Simulation summary

HSE06 predicts that Ni2Si2Ti (I4/mmm) has a B_0 of 183 GPa.

r2SCAN predicts that AlO6ScY2 (C2/m) has a computed bandgap energy of 4.8 eV.

mTASK predicts that CLiTl (F-43m) has a computed bandgap energy of 0.0 eV.

HSE06+BSE predicts that CdMg7S5Se3 (P3m1) has a BSE refractive index at 589 nm of 2.313.

TM gives Cd3TiRh4 (P4/mmm) a density of states N(E) averaged over approximately E_F ± 0.2 eV of 0.452 states/eV per atom.

PET-OMat-S+D3(BJ) (machine-learned potential) gives ZnTeO4 (P2/c) (at 12 GPa) a lowest optical phonon frequency at Γ (imaginary shown as negative) of 139.0 cm⁻¹.

PET-OMAD-S (machine-learned potential) predicts that InBi (F-43m) has a B_0 of 35 GPa.

HSE06 predicts that LaSc (P-3m1) has a formation enthalpy of 0.1 eV/atom.

rVV10 predicts that O2Sn (P-3m1) has a lowest optical phonon frequency at Γ (imaginary shown as negative) of 372.0 cm⁻¹.

BLYP gives CoNi7 (Fm-3m) a magnetic moment per atom of 0.7 μ_B/atom.

HSE06 gives ZrWAlC (P-3m1) a formation enthalpy of -0.4 eV/atom.

rVV10 predicts that Ge2BiSbS5 (R3m) has a volume per atom of 25 Å3/atom.